Calculated properties

Formula	Symmetry	Case	Functional	Energy relative to the unstrained cell [meV/atom]	Mean in-plane stress, positive in tension [GPa]
bixbyite indium oxide	Ia-3	-3% biaxial strain in the (001) plane, other dimensions held	PBEsol	29.58	-12.36